Computed values

When C10H16Li4N2O10 [P-1] is calculated with r2SCAN+rVV10, the elastic constant (C44) is 18.9 GPa, the elastic constant (C55) is 11.1 GPa, the elastic constant (C66) is 14.3 GPa, the elastic constant (C14) is -1.9 GPa, the elastic constant (C15) is 1.8 GPa and the elastic constant (C16) is -7.8 GPa.
When In2MoO8Sn [Cmmm] is calculated with r²SCAN, the distance to the next valence band is 0.39 eV.
When IrPSr2 [Amm2] is calculated with r2SCAN+rVV10, the permittivity at 633 nm (ε1) is 9.5 and the permittivity at 633 nm (ε2) is 11.
When Cs3La2AcSe6 [C2/m] is calculated with r2SCAN+rVV10, the electrons per atom (filled shells, Ac 5f) is 0.5, the band centre from the valence band top (filled shells, Ac 5f) is -1.94 eV, the electrons per atom (filled shells, Se 4p) is 4.9 and the band centre from the valence band top (filled shells, Se 4p) is -0.93 eV.